Calculated properties

Formula; Space group; Functional; Heat of formation [eV per atom]
Cs6O(NO3)(N3)3; R-3c; r²SCAN+rVV10; -0.58
Sr2SiS4; P21; r²SCANh; -1.85
InZr3N5; P-1; r²SCAN+rVV10; -1.43
Os2HfGe; Fm-3m; r²SCAN+rVV10; -0.33
Mg2Ga2O5; P-1; r2SCAN; -2.48
Ag3GaSiO5; C2/c; r2SCAN; -1.44
andalusite-type Al2GeO5; -; r²SCAN+U; -2.76
BiFe3O6; Pc; r²SCAN+U+rVV10; -1.60